Computed values

When the reaction SiH* → H* + Si* on Ru(10-15) is calculated with r2SCAN+rVV10//rev-vdW-DF2 (remark: the same calculation in rev-vdW-DF2 missed its lab check), the barrier height from the adsorbed reactant to the transition state is 0.02 eV.
We ran optB88-vdW//rev-vdW-DF2 on the reaction Mo(C2H4)F4* → MoF4* + C2H4* on Mo(110) (remark: the same calculation in rev-vdW-DF2 missed its lab check; the saddle has no imaginary mode on a rigid slab) and found that its barrier height from the adsorbed reactant to the transition state is 0.70 eV.
When the elementary step N₂H₄(ad) → NH₂NH(ad) + H(ad) on acac-modified Rh(111) (ligand density 1.3 nm⁻²) (1.57 nm² cell, acac: acetylacetonate) is calculated with rev-vdW-DF2 (remark: this method missed its lab check on clean surfaces' barriers), the barrier height from the adsorbed reactant to the transition state is 0.95 eV and the reverse activation energy relative to the separately adsorbed products is 1.17 eV.